First-principles data

When TaV3O8 (space group Amm2) is calculated with DFT-PBEsol, the longest distance from V to its first shell of neighbours is 2.026 Å.
We ran rev-vdW-DF2 on AsSI (space group Pnma) (-1% biaxial strain in the (001) plane) and found that its energy relative to the unstrained cell is 0.931 meV/atom and its mean in-plane stress, positive in tension is -0.523 GPa.
We ran DFT-PBEsol on SiO2 (space group Fddd, No. 70) (+1% biaxial strain in the (001) plane) and found that its longest distance from Si to its first shell of neighbours is 1.628 Å and its strain normal to the (001) plane is -1.183 %.
When LiCaTiH6 (space group F-43m) is calculated with PET-OMat-S (machine-learned potential), the lowest optical phonon at the zone centre (negative if imaginary) is -422.9 cm⁻¹.
We ran PBE+U on Co4SO7 (space group I-4m2, No. 119) and found that its largest spin moment on one atom is 2.480 μB.
When Ag2KBN2 (space group I4/mmm, No. 139) is calculated with DFT-PBEsol, the volume is 15 Å³ per atom.
When ordered WS1.5Se0.5 (space group P-3m1, No. 164) is calculated with MACE-MPA-0+D3(BJ) (machine-learned potential), the volume is 18 Å³ per atom.
When RuTaN (space group P4/nmm, No. 129) is calculated with AM05 (remark: doubtful: it includes the strain energy of another functional's geometry), the formation energy is -0.8 eV per atom.